Task: estimate the revTPSS result for WTa5N6 (space group #25).
Answer: density of states within about 0.4 eV of the Fermi energy 0.202 states/eV per atom

Q: What does PBE+U give for BiEu3Sb5 (space group #11)?
A: The cell parameter a is 11.30 Å, the lattice constant b is 4.383 Å, the lattice parameter c is 11.51 Å and the ∠(a, c) of the conventional cell is 101.2 degrees.

Task: estimate the GFN1-xTB (tight binding) result for rutile (TiO2) (biaxial ε_∥ = +1.5%, (001) plane).
Answer: calculated minimum direct energy gap 1.529 eV
In experiments on unstrained TiO2 (rutile, P42/mnm), the smallest direct gap is 3.2 eV.

Q: What does PBE+U give for Al3NiGd2 (space group #194)?
A: The cell parameter a is 5.592 Å and the lattice parameter c is 8.574 Å.

Task: estimate the DFT (PBE) result for ordered PbW0.5Mo0.5O4 (space group #82) (biaxial ε_∥ = +3%, (100) plane).
Answer: atomic volume 16.0 Å3/atom

Task: estimate the DFT (PBEsol) result for glaserite-type K1.5Na0.5CrO4 (under uniaxial strain of +3% in the [0001] direction, other dimensions fixed).
Answer: energy difference ΔE with respect to the unstrained lattice 2.431 meV atom⁻¹ and longitudinal stress in uniaxial tension (+) or compression (−) 1.816 GPa

Task: estimate the DFT (PBE) result for zinc-blende HfC (space group F-43m) (+3% uniaxial strain along [001], other dimensions held).
Answer: energy difference ΔE with respect to the unstrained lattice 7.336 meV atom⁻¹ and longitudinal stress in uniaxial tension (+) or compression (−) 5.428 GPa

Q: What does r2SCAN meta-GGA give for Mo2W5N7 (space group #187) (external pressure of 6 GPa)?
A: The density of states within about 0.4 eV of the Fermi energy is 0.504 states/eV per atom.